- WTa<sub>4</sub>C<sub>5</sub> [Immm, No. 71]: PBEsol density of states within about 0.4 eV of the Fermi energy 0.355 states/eV per atom
- PdPtSi<sub>2</sub> [P2<sub>1</sub>/m, No. 11]: PBE density of states within about 0.4 eV of the Fermi energy 0.272 states/eV per atom
- Nb<sub>2</sub>Ti<sub>2</sub>HfN<sub>5</sub> [C2/m, No. 12]: PBE density of states within about 0.4 eV of the Fermi energy 0.406 states/eV per atom
- CdGeP<sub>2</sub> [R3m, No. 160], In-for-Ge substitution, 1 in 7: LDA density of states within about 0.4 eV of the Fermi energy 0.234 states/eV per atom